Computed values

We ran PBEsol ΔSCF on r2SCAN+rVV10 geometries on a Mo atom (in F4Mo; bonded to 4 F, and to 2 O of the surface) of the adsorbed product of the step O-H* + O-MoF5* → (O)2MoF4* + HF (earlier: MoF6 binds at O-H and loses F as HF) on amorphous InGaZnO4 with 6.9 OH per nm² (coverage 0.86 per nm²) (remark: not checked against measurements; one small patch, and a learned potential made the glass; the surface is metastable, as it has a lower form; the product may have lower forms; less sure, as electrons probably drifted into a level that the hole pulls down; less sure for a transition metal in a compound) and found that its ΔBE(Mo 3d5/2) vs. gas-phase MoF6 (reference Mo bonded to 6 F) is -5.02 eV.
We ran r2SCAN ΔSCF on r2SCAN+rVV10 geometries on a Mo atom (in Cl2MoO2; bonded to 2 O and 2 Cl, and to Br of the surface) of reacted MoO2Cl2 (turned into BrCl2MoO2 (with Br from the slab, on Si)) on 2×1-reconstructed Si(100) slab with both atoms of every dimer singly Br-terminated (coverage 0.85 per nm²) (remark: not checked against measurements; other products may be lower; less sure, as electrons probably drifted into a level that the hole pulls down; less sure for a transition metal in a compound) and found that its Mo 3d5/2 core-level shift relative to Mo bonded to 2 O and 2 Cl in gas-phase MoO2Cl2 is -2.98 eV and its screening part of the molybdenum 3d5/2 core-level shift measured from Mo with 2 O and 2 Cl bonded neighbours in MoO2Cl2 vapour is -3.53 eV.
When a Mo atom (in F6Mo; bonded to 6 F, and to Ge of the surface) of reacted MoF6 (split into F5Mo (on Ge) and F (on Si)) on Si0.5Ge0.5(100) slab with one Si-bound OH and one Ge-bound H per dimer, alternating between the two sides of the row (coverage 0.82 per nm²) is calculated with r2SCAN ΔSCF on r2SCAN+rVV10 geometries (remark: not checked against measurements; one random arrangement of the alloy; other products may be lower; less sure, as electrons probably drifted into a level that the hole pulls down; functionals disagree widely; less sure for a transition metal in a compound), the ΔBE(Mo 3d5/2) vs. gas-phase MoF6 (reference Mo bonded to 6 F) is -7.61 eV and the screening term in ΔE_B(Mo 3d5/2) relative to Mo bound to 6 F in MoF6(g) is -4.49 eV.
When a Mo atom (bonded to 4 N, and to 2 Mo of the surface) of intact adsorbed Mo(NtBu)2(NMe2)2 on bare Mo(110) (coverage 0.65 per nm²) is calculated with RPBE ΔSCF on r2SCAN+rVV10 geometries (remark: not checked against measurements; at best metastable, as a reacted form is lower; less sure for a transition metal in a compound), the core-level Mo 3d5/2 binding-energy shift (relative to Mo bonded to 4 N in gaseous Mo(NtBu)2(NMe2)2, after adding the adsorbate-free surface's work function) is -2.25 eV.